Computed values

[r2SCAN+U] LiZnCr(PO₄)₂ in P3, trigonal (remark: the magnetic order is undecided): magnetization M = 0.23 Bohr magnetons per atom
[DFT (r2SCAN)] ScZr in P6̄m2, hexagonal: magnetization M = 0.14 Bohr magnetons per atom
[DFT (r2SCAN)] LuCoGe in P6̄2m, hexagonal (remark: the magnetic order is undecided): magnetization M = 0.00 Bohr magnetons per atom
[rev-vdW-DF2] NaWN2 in R-3m: magnetization M = 0.00 Bohr magnetons per atom
[DFT (r2SCAN)] La₆MgIn in P6̄m2, hexagonal (remark: the magnetic order is undecided): magnetization M = 0.12 Bohr magnetons per atom
[r2SCAN+rVV10] Th4GeTeSe2 in P4/mmm: magnetization M = 0.00 Bohr magnetons per atom
[PBE0] cubic double perovskite strontium aluminum tantalate: magnetization M = 0.00 Bohr magnetons per atom
[hybrid DFT (HSE06)] Bi₂O₂(TeO₃) in Cmc2₁, orthorhombic: magnetization M = 0.00 Bohr magnetons per atom
[r2SCAN+rVV10] Cd₆InSb₄I₃ in I4̄m2, tetragonal: magnetization M = 0.00 Bohr magnetons per atom
[r2SCAN+U] CuPt2VO7 in P-1: magnetization M = 0.00 Bohr magnetons per atom
[r2SCAN+rVV10] Si₄BC₄P in R3m, rhombohedral: magnetization M = 0.00 Bohr magnetons per atom
[revTPSS] Sc₄Mo₃ in R3̄, rhombohedral: magnetization M = 0.00 Bohr magnetons per atom
[DFT (r2SCAN)] IrBe in P6̄m2, hexagonal: magnetization M = 0.00 Bohr magnetons per atom
[DFT (r2SCAN)] SrNi₃As₃ in Pm3̄n, cubic: magnetization M = 0.00 Bohr magnetons per atom
[r2SCAN+rVV10] K2Se5 in Cmcm: magnetization M = 0.00 Bohr magnetons per atom
[DFT (r2SCAN)] Li₅Sn₂Bi in P4/nmm, tetragonal: magnetization M = 0.00 Bohr magnetons per atom
[hybrid DFT (HSE06)] ordered Mg₀.₇₅Cd₀.₂₅O in Pmn2₁, orthorhombic: magnetization M = 0.00 Bohr magnetons per atom
[DFT (r2SCAN)] MgPt3O6 in Cmmm: magnetization M = 0.00 Bohr magnetons per atom
[DFT (r2SCAN)] Sc₂TaCo₃ in Cmmm, orthorhombic: magnetization M = 0.36 Bohr magnetons per atom
[DFT (r2SCAN)] La₂Si₂P₅H in P2₁, monoclinic: magnetization M = 0.00 Bohr magnetons per atom
[DFT (r2SCAN)] ordered Mg₀.₇₅Zn₀.₂₅Au in P4/mmm, tetragonal: magnetization M = 0.00 Bohr magnetons per atom
[r2SCANh] Li₂HfTiRhIrGeSi in R3m, rhombohedral: magnetization M = 0.00 Bohr magnetons per atom
[DFT (r2SCAN)] KAu in Cmcm: magnetization M = 0.00 Bohr magnetons per atom
[r2SCAN+rVV10] Na3Cu3SeS2 in Pmmn: magnetization M = 0.00 Bohr magnetons per atom